Simulation summary

Formula & Space group & Method & Remark & Result \\
\hline
PdNdSb & P6_3/mmc & DFT (r2SCAN) & - & color coordinate L* 73; colour parameter a* 3; b* coordinate in CIELAB colour space 9; CIELAB chroma 10 \\
In6GaBi2 & Amm2 & r²SCAN+rVV10 & - & ε_2^inter(3 eV) 11; ε_2^inter(5 eV) 2.4 \\
AlZn4Ag7 & C2/m & DFT (r2SCAN) & - & ε_2^inter(3 eV) 9.3; ε_2^inter(5 eV) 3.3 \\
AlSc2B2 & Cmmm & DFT (r2SCAN) & - & absorption cross section per unit volume of a small sphere in water from 400 to 700 nm 14 μm²/μm³; absorption cross section per unit volume of a small sphere in water from 700 to 1350 nm 7.6 μm²/μm³ \\
La2NiGa10 & I4/mmm & DFT (r2SCAN) & metallic, and in good metals electrons carry most of the heat & electronic thermal conductivity from the Wiedemann–Franz law at room temperature 25 W/m·K; bulk-to-shear modulus ratio 1.84; longitudinal wave velocity 4.48 km s⁻¹; transverse speed of sound 2.52 km s⁻¹; average sound velocity 2.80 km s⁻¹; Debye temperature θ_D 313 K; κ_min 0.75 W/m·K \\
NpInI6 & C2 & r²SCAN+rVV10 & - & average net Bader charge per In atom 1.22 e; average net Bader charge per Np atom 1.82 e; average net Bader charge per I atom -0.51 e \\
Cr5KTe8 & C2/m & r²SCAN+rVV10 & - & electric field gradient V_zz at K -1.12 ×10²¹ V/m²; η_Q(K) 0.77; magnitude of C_Q(K) 1.63 MHz; highest nuclear quadrupole resonance frequency of potassium 0.889 MHz \\
CrP & P-6m2 & DFT (r2SCAN) & - & DOS(E_F) 0.47 per eV per atom \\
BaMgAgAl & R3m & DFT (r2SCAN) & - & DOS(E_F) 0.59 per eV per atom \\
Pd3LaB & P4mm & DFT (r2SCAN) & - & ΔH_f -0.69 eV atom⁻¹ \\
V6ZrP4 & P-6m2 & DFT (r2SCAN) & - & Zr magnetic moment 0.12 μ_B \\
TlPdSe & C2/m & r²SCAN+rVV10 & - & ΔH_f -0.38 eV atom⁻¹ \\
Y2Sr3Ge3O12 & Ia-3d & DFT (r2SCAN) & - & pressure derivative of the band gap 38.7 meV/GPa; calculated volume deformation potential of the band gap a_V -4.38 eV; calculated volume deformation potential of the minimum direct band gap -4.38 eV; modulus of hydrostatic compression 113 GPa \\
Bi2PtLi & P-3m1 & DFT (r2SCAN) & - & magnitude of C_Q(Bi) 104 MHz; highest nuclear quadrupole resonance frequency of bismuth 17.3 MHz \\
PbPuAs2O8 & C2/m & DFT (r2SCAN) & - & average net Bader charge per Pb atom 1.55 e; average net Bader charge per Pu atom 2.58 e; average net Bader charge per As atom 2.82 e; average net Bader charge per O atom -1.22 e \\
FeH2P3O10 & P2_1/c & r²SCAN+U shifted to the HSE06 gap & - & refractive index at 589 nm at 25° to the c axis 1.62; RI at 589 nm (along b) 1.65; real part of the refractive index at 589 nm with the electric field 48° off the a axis 1.66 \\